Computed values

Crystal	Space group	System	Theory	Result
ordered Sc0.5Al0.5N	R-3m, #166	substitutional Pb on the Sc site, +2% (0001) biaxial strain ({111} of the parent cubic lattice), 1 out of 8 replaced	LDA	cell length a 3.062 Å; c 29.44 Å; ⟨dNN⟩ (dopant site, 6-fold coordination) 2.266 Å; change in average atomic volume 1.222 %
BaCaZr2O6	P4/mmm, #123	-	LDA	cell length a 4.095 Å; c 8.184 Å; ρ 5.516 g/cm^3; average nearest-neighbor distance ⟨dNN⟩ 2.201 Å; average distance d_avg from Ca to the 12 nearest atoms 2.852 Å